## NiSi2 in Fm-3m, +0.75% shear strain between [001] and [110]
PBE results
average nearest-neighbor distance ⟨dNN⟩: 2.353 Å
d_min(Si–first shell): 2.353 Å
longest Si bond length in the first coordination shell: 2.361 Å

## monoclinic Al₄P₃Sb in Cm, #8, +3.6% shear deformation between [010] and [001]
HSE06@PBE results
calculated bandgap energy: 1.2 eV